First-principles data

cubic Cs<sub>2</sub>NaInH<sub>6</sub> in #225
functional: DFT-r2SCAN
electronic permittivity by r2SCAN: 3.62

monoclinic NaAlTiO<sub>4</sub> in #11, treated as non-magnetic
functional: DFT-r2SCAN
density: 3.32 g/cm³
cohesive energy: 5.96 eV/atom

monoclinic Ac<sub>3</sub>SbSe<sub>3</sub> in #5
functional: DFT-HSE06
calculated band gap: 1.1 eV

BaSrBr2F2 in P4mm
functional: DFT-r2SCAN
net magnetic moment: 0.0 μB per atom

orthorhombic ScPt<sub>2</sub>Ga in #62
functional: DFT-r2SCAN
net magnetic moment: 0.0 μB per atom

Sr4CoO5 in R-3m
functional: r2SCAN+U
largest atomic moment: 2.37 μB
magnetisation: 0.00 T
lead of parallel spins over the best other order: -6 meV per magnetic atom

orthorhombic ScIrSi in #62
functional: DFT-PBE
formation energy: -1.1 eV per atom

CsFeZrTe3 in Cmcm
functional: r2SCAN+rVV10
density: 5.74 g/cm³
cohesive energy: 4.08 eV/atom
states at Fermi level: 0.379 per eV per atom

triclinic Cu<sub>4</sub>V<sub>2</sub>O<sub>9</sub> in #2
functional: DFT-r2SCAN
largest atomic moment: 0.45 μB
magnetisation: 0.00 T
lead of parallel spins over the best other order: -284 meV per magnetic atom

tetragonal LiTbMgCd<sub>4</sub> in #119
functional: a learned potential, which relaxed it where DFT didn't
volume, as a learned potential alone relaxes it: 21.13 Å³ per atom
formation energy, as a learned potential alone relaxes it: -0.233 eV per atom
energy above rivals, as a learned potential alone relaxes it: 19 meV per atom

orthorhombic Co<sub>2</sub>TcO<sub>4</sub> in #44
functional: r2SCAN+U
net magnetic moment: 0.0 μB per atom

monoclinic Rb<sub>2</sub>Au<sub>7</sub>As<sub>4</sub> in #5
functional: DFT-r2SCAN
formation energy: -0.2 eV per atom